low-density a-InGaZnO<sub>4</sub> (ρ = 5.53 g/cm³), O atom (of a hydroxyl; neighbours Ga at 1.91 Å (which has 4 O), In at 2.08 Å (5 O); H at 0.989 Å; 0.99 Å from the defect) at interstitial H (charge +1; as a hydroxyl; nearest metals Ga at 2.4 Å, Ga at 2.5 Å, In at 2.7 Å, Ga at 2.8 Å and In at 3.5 Å)
functional: r2SCAN
remark: not checked against measurements; a learned potential made the glass; without the cell's charged background, about 0.2 eV higher per unit of positive charge; with the core hole its sign may differ
initial-state O 1s binding-energy shift (relative to its element's mean in the defect-free film): 1.04 eV
initial-state O 1s binding-energy shift (relative to the same atom without the defect): 1.04 eV